Crystal & Functional & E − E$_{start}$ [eV] \\
\hline
Si: the Si(001) surface with 2 Br and 1 H added, and 2 Si removed, structure c214f3 & PBEsol & -2.85 \\